First-principles data

Crystal & Space group & System & Functional & VBM depth below vacuum [eV] \\
\hline
Ba₂RuH₆ & Fm3̄m, #225 & (110) surface, 2 H termination above Ba₂RuH₂, from the bulk band edges & HSE06 & 4.53 \\
BiTiNbO₆ & P1, #1 & (001) surface, half a plane of Bi termination above O and O, from the bulk band edges & HSE06 & 6.28 \\
KSbS2 & C2/c & (110) surface, ending in K over S, from the bulk band edges & HSE06 & 4.11 \\
La₃NS₃ & Pnma, #62 & (101) surface, S (out of LaS₂) termination above LaS (out of LaS₂) and La, from the bulk band edges & HSE06 & 5.54 \\
Ag₃Cu₃P₂S₈ & P1, #1 & (011) surface, Ag termination above S and CuS, from the bulk band edges & r2SCAN & 5.21 \\
MgTa2O6 & P42/mnm & (101) surface, ending in half a plane of Mg over O, from the bulk band edges & r2SCAN & 7.15 \\
Sr2YbSbO6 & P21/c & (001) surface, ending in 2 O over YbSb, from the bulk band edges & r2SCAN & 5.35 \\
LaInO₃ & P6₃cm, #185 & (112̄0) surface, InO₂ termination above La₂O₂, from the bulk band edges & r2SCAN & 5.89 \\
CuNiF₄ & P2₁/c, #14 & (001) surface, F termination above F and CuNi, from the bulk band edges & HSE06 & 8.87 \\
PbSnTe2 & R3m & (10-14) surface, ending in Pb over Te, from the bulk band edges & r2SCAN+rVV10 & 4.43 \\
Hf(SeO3)2 & P21/c & (10-2) surface, ending in half a plane of HfSe2 over O, from the bulk band edges & r2SCAN & 7.19 \\
Tl₂AlF₅ & Cmcm, #63 & (100) surface, half a plane of Tl termination above F, from the bulk band edges & r2SCAN & 6.29 \\
Hf3ZrO8 & I-42m & (112) surface, ending in 2 O over 2 O and Hf3Zr, from the bulk band edges & r2SCAN & 7.56 \\
tetragonal scheelite BiVO₄ & - & (101) surface, Bi termination above O, from the bulk band edges & r2SCAN & 6.09 \\
Ca₄Mg[B₄O₆(OH)₆](CO₃)₂ & C2/m, #12 & (100) surface, H termination above 2 O, from the bulk band edges & r2SCAN+rVV10 & 6.10 \\
Ag₃CuIn₄Te₈ & P4̄, #81 & (101) surface, Te termination above Te, 2 In, Te, Te and 2 In, from the bulk band edges & r2SCAN+rVV10 & 5.11 \\
Ba₃GaS₄Br & Pnma, #62 & (010) surface, Ba termination above S, from the bulk band edges & r2SCAN+rVV10 & 4.06 \\
ordered BeSe₀.₅S₀.₅ & I4̄2d, #122 & (103) surface, half a plane of Be termination above S, from the bulk band edges & HSE06 & 6.88 \\
ZnGa₂VO₆ & C2/c, #15 & (111̄) surface, ZnO termination above Ga, from the bulk band edges & HSE06 & 7.37 \\
CuNb₃O₈ & P2₁/c, #14 & (001) surface, O termination above O, from the bulk band edges & HSE06 & 7.35 \\
CuRhSiS₄ & Imma, #74 & (101) surface, Si termination above Cu, from the bulk band edges & HSE06 & 5.64 \\
ZnGa₂SiAs₄ & I4̄2m, #121 & (101) surface, half a plane of Zn termination above As, from the bulk band edges & HSE06 & 5.09 \\
ordered Cd₀.₅Zn₀.₅Te₀.₂₅Se₀.₇₅ & C2, #5 & (111̄) surface, Se termination above CdZn, from the bulk band edges & HSE06 & 6.11 \\
nowackiite (Cu₆Zn₃As₄S₁₂) & - & (011̄2) surface, AsS termination above AsS and Cu, from the bulk band edges & r2SCAN & 5.20 \\
BOS & P1, #1 & (011̄) surface, O termination above O and 2 B, from the bulk band edges & HSE06 & 6.43 \\
Y₂FeCrO₆ & P2₁/c, #14 & (010) surface, 2 O termination above Y, from the bulk band edges & HSE06 & 6.42 \\
Ba₅Si₂N₆ & P2₁2₁2₁, #19 & (021) surface, 2 Ba termination above Ba, N, N and 2 Ba, from the bulk band edges & r2SCAN & 2.12 \\
LaY₂TaO₇ & Cmcm, #63 & (011) surface, O termination above 2 O, from the bulk band edges & HSE06 & 7.04 \\
K₂(OH)Br & P2₁/m, #11 & (100) surface, O termination above 2 K, from the bulk band edges & r2SCAN & 4.88 \\
Ba3Si6O9N4 & P3 & (10-10) surface, ending in Si over N, from the bulk band edges & r2SCAN & 5.92 \\
AlVMoO7 & Pnma & (010) surface, ending in half a plane of O over half a plane of O, AlVMoO3, 2 O, 2 O and AlVMoO3, from the bulk band edges & HSE06 & 9.64 \\
ScInS2 & R-3m & (0001) surface, ending in half a plane of In over S, from the bulk band edges & r2SCAN & 4.16 \\